Computed values

| Formula | Space group | Method | Remark | Result |
|---|---|---|---|---|
| indium gallium phosphide In5Ga2P7 | R3m, rhombohedral | r²SCAN | - | unit-cell parameter a 4.085 Å; lattice constant c 70.28 Å; density 4.564 g/cm^3; average nearest-neighbor distance ⟨dNN⟩ 2.475 Å |
| ordered PbGe0.25Sn0.75 | Cmm2, orthorhombic | HSE | without LO-TO splitting | highest-frequency Γ mode without LO–TO splitting 193 cm⁻¹ |
| ordered Sn0.2Si0.8C | Imm2, orthorhombic | r2SCAN+SOC | - | heat of formation -0.08 eV/atom |
| NaLiCuPS4 | I-4, tetragonal | HSE | - | theoretical VBM–CBM gap 3.29 eV |